Calculated properties

We ran G0W0@ωB97X-D3(BJ)//ωB97X-D3(BJ) on gaseous SiCl3(Me-amd) (name: trichloro(N,N'-dimethylacetamidinato)silane) and found that its binding energy of occupied level 1 counted down from the HOMO, degenerate levels counted once is 9.2 eV, its binding energy of occupied level 2 counted down from the HOMO, degenerate levels counted once is 10.5 eV, its binding energy of occupied level 3 counted down from the HOMO, degenerate levels counted once is 11.1 eV, its binding energy of occupied level 4 counted down from the HOMO, degenerate levels counted once is 11.2 eV, its binding energy of occupied level 5 counted down from the HOMO, degenerate levels counted once is 11.5 eV and its binding energy of occupied level 6 counted down from the HOMO, degenerate levels counted once is 11.9 eV.
When the (60-61) twin boundary in WC-type TaN is calculated with LAK + Landauer transport (remark: the same calculation in r2SCAN missed its lab check on pure metals' clean boundaries; a lower structure may exist; sensitive to the cell, as the crystal has few channels), the specific resistance is 539 fΩ m², the mean reflection coefficient for electrons is 93.9 % and the areal Landauer conductance is 0.001743 ×10¹⁵ S/m².
We ran HSE06 on r2SCAN geometries on a Ga atom (bonded to 4 O; 2.80 Å from the defect) at an O vacancy (charge 0; the missing O was bonded to 3 Ga; nearest metals Ga at 1.4 Å, Ga at 1.6 Å, Ga at 2.0 Å, Ga at 2.8 Å and Zn at 3.1 Å) in amorphous oxide of Ga and Zn in the atomic ratio 5:1 (remark: such values missed their lab check; a learned potential made the glass) and found that its ⁷¹Ga NMR quadrupolar coupling parameter C_Q is -26.2 MHz.
We ran HSE06-D3(BJ)//r2SCAN+rVV10 with a ωB97M-V cluster correction on the reaction Si-H* + AlH3(NMe3) → Si-AlH2(NMe3)* + H2 (ligand exchange on a hydrogen-ended surface) on Si(100)-(2×1), with one H on each dimer atom (1.18 nm² cell) (remark: not checked against measurements; includes a rearrangement after desorption) and found that its ΔE for desorption of the volatile product is -0.06 eV.
We ran r2SCAN on HSE06 geometries on a Mg vacancy next to Ti at the Mg position in magnesium monoxide (Fm$\bar{3}$m) (charge -2, spin 1, about C2v symmetry, nucleus: O with 6 Mg at 2.10 to 2.12 Å, 4.76 Å from the atom with the most spin, mean of 4 alike) and found that its ¹⁷O quadrupolar coupling constant C$_Q$ is 0.08 MHz and its Voronoi spin population of the atom is 0.001 electrons.
When a surface Ga atom (bonded to 3 N, and to N of the adsorbate; 0.1 Å below the adsorbate-free surface's top heavy atom; one of 2 alike) beside reacted SiH(NMe2)3 (split into C4H13N2Si (on Ga and N) and C2H6N (on Ga)) on bare GaN(10-10) (coverage 1.01 per nm²) is calculated with r2SCAN+rVV10 (remark: other products may be lower), the min. Ga-N bond distance is 1.85 Å, the longest Ga–N bond is 1.95 Å and the length of the Ga-N bond to the adsorbed species is 2.06 Å.
When gaseous SiMe(NMe2)2 (name: bis(dimethylamido)(methyl)silicon) is calculated with binary-encounter-Bethe (BEB) theory on Hartree-Fock orbitals with an ωB97M-V threshold (remark: this method missed its lab check), the peak value of the total electron ionisation cross-section Q$_{ion}$ is 21.7 Å².
We ran r2SCAN+rVV10 + SOC on Si_Sn in free-standing puckered monolayer SnS (remark: the same atoms are lower as another defect; such values missed their lab check) and found that its double donor level (+/2+) above E$_v$ is -0.20 eV, its double donor level (+/2+) below E$_c$ is 1.99 eV, its (+2/+1) transition level referenced to vacuum is -5.17 eV, its donor level (0/+) above E$_v$ is 0.40 eV, its donor level (0/+) below E$_c$ is 1.39 eV and its (+1/0) transition level referenced to vacuum is -4.56 eV.
When an O atom (bonded to Mo) of intact adsorbed MoOCl4 on clean m-ZrO$_2$($\bar{1}$11) (coverage 0.75 per nm²) is calculated with r2SCAN ΔSCF on r2SCAN+rVV10 geometries (remark: not checked against measurements; partly dissociated, with a bond stretched by over 18%), the O 1s core-level shift (CLS) from the line of O bound to Mo in gas-phase MoOCl$_4$ is -2.52 eV, the O 1s binding-energy shift excluding final-state relaxation, relative to O bound to Mo in gaseous MoOCl$_4$ is -1.18 eV and the final-state component ΔE$_{final}$ of the O 1s shift from O bonded to Mo in MoOCl$_4$ gas is -1.34 eV.
We ran DD-PBE0 on HSE06 geometries on Zr at the Al position next to Sc at the Al position in wurtzite aluminium nitride (charge 0, spin 1/2, about C1 symmetry, nucleus: Sc with 4 N at 2.05 to 2.10 Å, part of the defect, 3.02 Å from the atom with the most spin) (remark: not checked against measurements; the sign means little, as η is near 1) and found that its C$_Q$(⁴⁵Sc) is 15.4 MHz.
We ran LAK + Landauer transport on S substituting for Al at the Σ5 (310)[001] symmetric tilt grain boundary in θ-CuAl2 (2.2 solute atoms per nm²) (remark: the same calculation in r2SCAN missed its lab check on pure metals' clean boundaries; may include another fault beside the boundary; may not be converged) and found that its impurity-induced excess boundary resistance (resistance × area) is 0.356 fΩ m², its specific resistance is 0.880 fΩ m², its mean reflection coefficient for electrons is 44.4 % and its areal Landauer conductance is 0.5047 ×10¹⁵ S/m².
We ran LDA on polar orthorhombic ZrO$_2$ (space group 29) with cation-site Gd at 12.5% and compensating O vacancies on 3.12% of the O sublattice (clamped to the polar phase's (001) plane at 0% biaxial strain, in its own lowest orientation, one quasi-random Zr28Gd4O62 cell) (remark: not checked against measurements; 4f levels left out) and found that its calculated E$_{gap}$ (counting any defect levels) is 3.5 eV.
When CH$_3$CH$_2$I on PF$_3$-precovered Mo(110) (3.6 PF$_3$/nm²) (1.12 nm² cell) is calculated with rev-vdW-DF2, the nearest-neighbour I_ads–Mo_surf distance is 2.79 Å, the d$_{max}$(C-H) within the adsorbate is 1.11 Å, the length of the C–C bond in the adsorbed state is 1.49 Å and the internal C-I bond length of the adsorbate is 2.33 Å.
When the band of the O-H stretch of weakly hydrogen-bonded OH bonded to Si (the higher in wavenumber of 2 such; one mode per cell) at the reacting site before the step Ga-O-H* + HfCl4 → Ga-O-HfCl3* + HCl (earlier: GaMe3 binds at O-H and loses Me as CH4, then H2O replaces the grafted group's Me with OH, releasing CH4 (twice)) on hydroxylated (101) face of α-cristobalite SiO$_2$ with 4.9 OH nm⁻² present as single silanols (1.6 nm² cell) is calculated with rev-vdW-DF2 (remark: such values missed their lab check in r2SCAN+rVV10), the harmonic normal-mode frequency is 3621 1/cm.
We ran r2SCAN (VASP) on Br substituting for Se at the I2 intrinsic stacking fault on (0001) in cadmium(II) selenide (P6$_3$mc) (charge +1) (remark: not checked against measurements; uncertain by about 0.01 eV from the potential step across the fault) and found that its dopant segregation energy at the site closest to the fault plane, taken from the side of the polar fault with the lower dopant energy, negative values meaning segregation is favored is 0.025 eV and its dopant segregation energy at the most favorable site near the fault, taken from the side of the polar fault with the lower dopant energy, negative values meaning segregation is favored is 0.003 eV.
When an O vacancy holding one H in amorphous In-Sb oxide (In:Sb = 5:1) is calculated with DD-PBE0 (remark: a learned potential made the glass; not checked against measurements), the standard deviation over vacancy sites of the energy change per H on trapping H from H$_2$ gas, charge 0 for the empty and +1 for the filled vacancy, Fermi level at the conduction band minimum (CBM) is 0.35 eV and the standard deviation over vacancy sites of the energy change per H on trapping H from H$_2$ gas, charge +2 for the empty and +1 for the filled vacancy, Fermi level at the conduction band minimum (CBM) is 0.65 eV.
We ran RPBE on r2SCAN geometries on the recoil ejection of AsH from the surface of GaAs(110) fully terminated with OH on the top Ga atoms and H on the top As atoms, one per atom (kick along the outward normal to the group AsH as a whole, which has 3 As-Ga bonds to the surface and whose As lies 2.08 Å below the highest atom, 1.35 nm² cell at 0 K) (remark: not checked against measurements) and found that its ΔE for removal of neutral AsH to infinity (all atoms frozen) is 4.35 eV.
When HCHO on Ir(111) in the presence of preadsorbed Cp (1.9 × 10¹⁴ cm⁻²) (1.61 nm² cell) is calculated with rev-vdW-DF2 (remark: this method missed its lab check on clean surfaces; an adsorbed state may be short-lived; the layer has a lower arrangement that the search missed; the clean surface's cell may differ in width), the change in adsorption energy relative to the clean surface (positive = weaker binding) is 0.04 eV.
When the reaction C2H6* → C2H5* + H* on Sc/Si-terminated ScSi(010) (axes c < a < b) is calculated with harmonic transition-state theory on rev-vdW-DF2 (remark: this method missed its lab check on barriers), the log10 of the forward rate constant in s⁻¹ at 200 °C is 1.6, the log10 of the forward rate constant in s⁻¹ at 300 °C is 3.3, the log10 of the forward rate constant in s⁻¹ at 400 °C is 4.5, the log10 of the reverse rate constant in s⁻¹ at 300 °C, per site at unit coverages is 2.6 and the log10 γ at 300 °C, γ = reaction probability per gas-surface collision is -8.2.
We ran r2SCAN+rVV10 on tetragonal Hf$_{0.5}$Zr$_{0.5}$O$_2$:Mg,Nb (P42/nmc, 6.25% Mg and 12.5% Nb relative to all cations) (stress-free, one quasi-random Hf13Zr13Nb4Mg2O64 cell) (remark: not checked against measurements; the tetragonal cell is distorted, and is tetragonal only on average) and found that its shortest lattice parameter of the pseudocubic cell is 5.047 Å, its b$_{pc}$ (a$_{pc}$ ≤ b$_{pc}$ ≤ c$_{pc}$) is 5.050 Å and its maximum pseudocubic lattice parameter is 5.202 Å.
We ran r2SCAN ΔSCF on r2SCAN+rVV10 geometries on a Hf atom (bonded to 3 N, H and C, and to 3 Rh of the surface) of intact adsorbed HfCp(NMe2)3 on bare Rh(111) (coverage 1.01 per nm²) (remark: its lab check passed, but had no case like this; partly dissociated, with a bond stretched by over 18%; its calibration, in a metal, may not carry over; less sure for a transition metal in a compound) and found that its binding energy of the Hf 4f7/2 photoemission line (zero at the Fermi level, calibrated using one measured line) is 15.35 eV.
When the reaction O(surface) + 2 HF(g) → 2 F(surface) + H2O(g) on initially bare hexagonal La2O3(0001), after replacing 1.7 O per nm² by 2 F each (1.20 nm² cell) is calculated with rev-vdW-DF2//r2SCAN+rVV10 (remark: not checked against measurements), the average reaction energy from zero to this coverage is -2.39 eV and the mean ΔE$_{rxn}$ from 0.8 nm⁻² up to this coverage is -2.59 eV.
We ran PW6B95-D3(BJ)//ωB97X-D3(BJ) on WBr5 + SiHCl3 → W(SiCl3)Br4 + HBr (silylation, gas phase) (remark: not checked against measurements; strong spin-orbit coupling is left out) and found that its H(products) − H(reactants) at 298 K is 73.0 kJ mol⁻¹.
When the aqueous reaction H2O + Zn(OH)(SeH)(H2O)2 → Zn(OH)2(H2O)2 + SeH2 (undissociated molecules at 1 mol/L in pure water, no explicit solvent) is calculated with r2SCAN-D4/SMD//B3LYP-D4 (remark: checked against only a few measurements), the free energy of reaction ΔG$_r$ (T = 25 °C) is 62.8 kJ mol⁻¹.